crystal & system & functional & remark & result \\
\hline
amorphous SiO2 with 4.1 OH per nm² & reaction O-H* + Hf(MeCp)2Me(OMe) → O-Hf(MeCp)2(OMe)* + CH4 (Hf(MeCp)2Me(OMe) = methoxo(methyl)bis(methylcyclopentadienyl)hafnium), 1.45 nm² cell, gas at 10 Pa & transition-state theory on HSE06-D3(BJ)//r²SCAN+rVV10 & r2SCAN+rVV10 missed its lab check on sticking probabilities; a lower path may exist; one patch of a glass that a learned potential made; the reference surface relaxed to a lower form; the slab has a lower form; with estimated vibrations & log10 of the site-normalized net reaction rate in s⁻¹ at 150 °C, with competing channels neglected 2.4; log10 of the site-normalized net reaction rate in s⁻¹ at 250 °C, with competing channels neglected 3.6; log10 of the site-normalized net reaction rate in s⁻¹ at 350 °C, with competing channels neglected 2.7; log10 of the site-normalized net reaction rate in s⁻¹ at 450 °C, with competing channels neglected 1.9 \\
bare Ru(0001) & reaction HfCl4 → HfCl3* + Cl* at a full inhibitor layer of pivalic acid (bound by tBuCOOH → C5H9O2* + ½ H2; 3.8 per nm²), less one molecule per cell,, 1.57 nm² cell, gas at 10 Pa & transition-state theory on rev-vdW-DF2//r²SCAN+rVV10 & not checked against measurements; from a constrained structure, not a true saddle; the inhibitors move aside, over an unknown barrier; the rate leaves out the wait in a deeper state, so may be far too fast; the top may be a constrained point on the way into the layer; with estimated vibrations & log10 of the site-normalized net reaction rate in s⁻¹ at 150 °C, with competing channels neglected -4.4; log10 of the site-normalized net reaction rate in s⁻¹ at 250 °C, with competing channels neglected -3.5; log10 of the site-normalized net reaction rate in s⁻¹ at 350 °C, with competing channels neglected -2.9 \\